First-principles data

[DD-r2SCAN] beta-Si3N4 in P63/m, S on N's site, on the N site with 3 Si neighbours at a mean 1.74 Å, net spin 0 μB at charge -1 and 1 μB at charge -2, in a metastable form at charge -1 (remark: it has rearranged away from the named sites; one charge is never the lowest (negative U); such values missed their lab check): reorganization energy in charge state -1, from the optimized geometry of charge state -2 = 1.21 eV, mean number of phonons emitted (Huang–Rhys factor) on relaxing in charge state -1 from the charge -2 geometry = 38, effective phonon energy ħΩ in charge state -1, along the -1/-2 configuration coordinate = 28 meV, reorganization energy in charge state -2, from the optimized geometry of charge state -1 = 1.35 eV, mean number of phonons emitted (Huang–Rhys factor) on relaxing in charge state -2 from the charge -1 geometry = 40, effective phonon energy ħΩ in charge state -2, along the -1/-2 configuration coordinate = 30 meV
[HSE06] diamond-cubic Ge in Fd-3m, substitutional Ti dopant, total magnetic moment 1 μB for q = -1 and 2 μB for q = -2, metastable configuration at q = -1 (remark: it has rearranged away from the named sites; a lower state was found; one charge would lose its carrier to a band; this level is far from its measurements; such values missed their lab check): reorganization energy in charge state -1, from the optimized geometry of charge state -2 = 0.07 eV, mean number of phonons emitted (Huang–Rhys factor) on relaxing in charge state -1 from the charge -2 geometry = 5.6, effective phonon energy ħΩ in charge state -1, along the -1/-2 configuration coordinate = 12 meV, reorganization energy in charge state -2, from the optimized geometry of charge state -1 = 0.07 eV, mean number of phonons emitted (Huang–Rhys factor) on relaxing in charge state -2 from the charge -1 geometry = 5.8, effective phonon energy ħΩ in charge state -2, along the -1/-2 configuration coordinate = 12 meV
[HISS] monoclinic HfO2 in P21/c, B interstitial defect, total magnetic moment 0 μB for q = +3 and 1 μB for q = +2, metastable configuration at q = +2 (remark: one charge is never the lowest (negative U); from an extrapolated curve; such values missed their lab check): reorganization energy in charge state +2, from the optimized geometry of charge state +3 = 1.04 eV, mean number of phonons emitted (Huang–Rhys factor) on relaxing in charge state +2 from the charge +3 geometry = 31
[HISS] InGaZnO4 in P2/m, Rh on Ga's site, with its cations ordered, net spin 1 μB at charge +1 and 2 μB at charge 0 (remark: such values missed their lab check): reorganization energy in charge state +1, from the optimized geometry of charge state 0 = 1.26 eV, mean number of phonons emitted (Huang–Rhys factor) on relaxing in charge state +1 from the charge 0 geometry = 33, effective phonon energy ħΩ in charge state +1, along the +1/0 configuration coordinate = 35 meV, reorganization energy in charge state 0, from the optimized geometry of charge state +1 = 1.39 eV, mean number of phonons emitted (Huang–Rhys factor) on relaxing in charge state 0 from the charge +1 geometry = 37, effective phonon energy ħΩ in charge state 0, along the +1/0 configuration coordinate = 34 meV
[HISS] quartz (SiO2) in P3221, O-site Te, total magnetic moment 2 μB for q = +2 and 1 μB for q = +1, metastable configuration at q = +1 (remark: such values missed their lab check): reorganization energy in charge state +2, from the optimized geometry of charge state +1 = 1.06 eV, mean number of phonons emitted (Huang–Rhys factor) on relaxing in charge state +2 from the charge +1 geometry = 33, effective phonon energy ħΩ in charge state +2, along the +2/+1 configuration coordinate = 24 meV, reorganization energy in charge state +1, from the optimized geometry of charge state +2 = 1.07 eV, mean number of phonons emitted (Huang–Rhys factor) on relaxing in charge state +1 from the charge +2 geometry = 34, effective phonon energy ħΩ in charge state +1, along the +2/+1 configuration coordinate = 23 meV
[HISS] 4H-SiC, Si-site S, k configuration on the Si sublattice, M(q = +1) = 1 μ_B, M(q = 0) = 0 μ_B (remark: the same atoms are lower as another defect; such values missed their lab check): reorganization energy in charge state +1, from the optimized geometry of charge state 0 = 0.49 eV, mean number of phonons emitted (Huang–Rhys factor) on relaxing in charge state +1 from the charge 0 geometry = 7.2, effective phonon energy ħΩ in charge state +1, along the +1/0 configuration coordinate = 62 meV, reorganization energy in charge state 0, from the optimized geometry of charge state +1 = 0.48 eV, mean number of phonons emitted (Huang–Rhys factor) on relaxing in charge state 0 from the charge +1 geometry = 6.9, effective phonon energy ħΩ in charge state 0, along the +1/0 configuration coordinate = 63 meV
[HSE06] cubic diamond (C), substitutional Fe dopant, overall spin moment 0 μB when the defect charge is 0, 1 μB when it is -1 (remark: such values missed their lab check): reorganization energy in charge state 0, from the optimized geometry of charge state -1 = 0.24 eV, mean number of phonons emitted (Huang–Rhys factor) on relaxing in charge state 0 from the charge -1 geometry = 4.5, effective phonon energy ħΩ in charge state 0, along the 0/-1 configuration coordinate = 52 meV, reorganization energy in charge state -1, from the optimized geometry of charge state 0 = 0.25 eV, mean number of phonons emitted (Huang–Rhys factor) on relaxing in charge state -1 from the charge 0 geometry = 4.6, effective phonon energy ħΩ in charge state -1, along the 0/-1 configuration coordinate = 54 meV
[HSE06] wurtzite GaN in P63mc, Ga vacancy defect complexed with Ga-site B, overall spin moment 2 μB when the defect charge is -1, 1 μB when it is -2 (remark: such values missed their lab check): reorganization energy in charge state -1, from the optimized geometry of charge state -2 = 0.54 eV, mean number of phonons emitted (Huang–Rhys factor) on relaxing in charge state -1 from the charge -2 geometry = 13, effective phonon energy ħΩ in charge state -1, along the -1/-2 configuration coordinate = 36 meV, reorganization energy in charge state -2, from the optimized geometry of charge state -1 = 0.61 eV, mean number of phonons emitted (Huang–Rhys factor) on relaxing in charge state -2 from the charge -1 geometry = 14, effective phonon energy ħΩ in charge state -2, along the -1/-2 configuration coordinate = 39 meV
[HISS] monoclinic ZrO2, O-site Te, 3-fold Zr-coordinated O site, mean distance 2.09 Å, total magnetic moment 1 μB for q = +3 and 0 μB for q = +2, metastable configuration for q = +3 (remark: it has rearranged away from the named sites; one charge is never the lowest (negative U); such values missed their lab check): reorganization energy in charge state +3, from the optimized geometry of charge state +2 = 0.97 eV, mean number of phonons emitted (Huang–Rhys factor) on relaxing in charge state +3 from the charge +2 geometry = 24, effective phonon energy ħΩ in charge state +3, along the +3/+2 configuration coordinate = 33 meV, reorganization energy in charge state +2, from the optimized geometry of charge state +3 = 1.08 eV, mean number of phonons emitted (Huang–Rhys factor) on relaxing in charge state +2 from the charge +3 geometry = 27, effective phonon energy ħΩ in charge state +2, along the +3/+2 configuration coordinate = 35 meV
[DD-r2SCAN] diamond cubic Si in Fd-3m, interstitial As, net spin 1 μB at charge 0 and 0 μB at charge -1 (remark: such values missed their lab check): reorganization energy in charge state 0, from the optimized geometry of charge state -1 = 0.12 eV, reorganization energy in charge state -1, from the optimized geometry of charge state 0 = 0.12 eV
[DD-r2SCAN] wurtzite AlN, Al-site Cd, overall spin moment 1 μB when the defect charge is 0, 0 μB when it is -1 (remark: such values missed their lab check): reorganization energy in charge state 0, from the optimized geometry of charge state -1 = 0.61 eV, mean number of phonons emitted (Huang–Rhys factor) on relaxing in charge state 0 from the charge -1 geometry = 12, effective phonon energy ħΩ in charge state 0, along the 0/-1 configuration coordinate = 38 meV, reorganization energy in charge state -1, from the optimized geometry of charge state 0 = 0.70 eV, mean number of phonons emitted (Huang–Rhys factor) on relaxing in charge state -1 from the charge 0 geometry = 13, effective phonon energy ħΩ in charge state -1, along the 0/-1 configuration coordinate = 43 meV
[DD-r2SCAN] CuAu-type InGaAs2, In vacancy defect, overall spin moment 1 μB when the defect charge is 0, 2 μB when it is -1 (remark: from an extrapolated curve; such values missed their lab check): reorganization energy in charge state 0, from the optimized geometry of charge state -1 = 0.27 eV, mean number of phonons emitted (Huang–Rhys factor) on relaxing in charge state 0 from the charge -1 geometry = 26
[HISS] β-Ga2O3 in C2/m, O vacancy defect complexed with an O vacancy defect, 3-fold Ga-coordinated O site (mean distance 1.91 Å) and 3-fold Ga-coordinated O site (mean distance 1.87 Å), total magnetic moment 0 μB for q = +2 and 1 μB for q = +1 (remark: one charge is never the lowest (negative U); such values missed their lab check): reorganization energy in charge state +2, from the optimized geometry of charge state +1 = 1.35 eV, mean number of phonons emitted (Huang–Rhys factor) on relaxing in charge state +2 from the charge +1 geometry = 59, effective phonon energy ħΩ in charge state +2, along the +2/+1 configuration coordinate = 19 meV, effective phonon energy ħΩ in charge state +1, along the +2/+1 configuration coordinate = 20 meV
[HSE06] alpha-Al2O3, C interstitial defect, total magnetic moment 1 μB for q = +1 and 0 μB for q = 0, metastable configuration at q = +1 (remark: one charge is never the lowest (negative U); such values missed their lab check): reorganization energy in charge state +1, from the optimized geometry of charge state 0 = 1.44 eV, mean number of phonons emitted (Huang–Rhys factor) on relaxing in charge state +1 from the charge 0 geometry = 18, effective phonon energy ħΩ in charge state +1, along the +1/0 configuration coordinate = 74 meV, reorganization energy in charge state 0, from the optimized geometry of charge state +1 = 1.50 eV, mean number of phonons emitted (Huang–Rhys factor) on relaxing in charge state 0 from the charge +1 geometry = 19, effective phonon energy ħΩ in charge state 0, along the +1/0 configuration coordinate = 73 meV
[DD-r2SCAN] zinc-blende SiGe in F-43m, Si vacancy defect complexed with Si-site Ga, alloy with ordered site occupancy, spin-only moment 0 μ_B at charge state -1, 1 μ_B at charge state -2 (remark: the same atoms are lower as another defect; the spin is unsure; the pair isn't bound at some charges; such values missed their lab check): reorganization energy in charge state -1, from the optimized geometry of charge state -2 = 0.09 eV, mean number of phonons emitted (Huang–Rhys factor) on relaxing in charge state -1 from the charge -2 geometry = 6.6, effective phonon energy ħΩ in charge state -1, along the -1/-2 configuration coordinate = 13 meV, reorganization energy in charge state -2, from the optimized geometry of charge state -1 = 0.10 eV, mean number of phonons emitted (Huang–Rhys factor) on relaxing in charge state -2 from the charge -1 geometry = 7.4, effective phonon energy ħΩ in charge state -2, along the -1/-2 configuration coordinate = 14 meV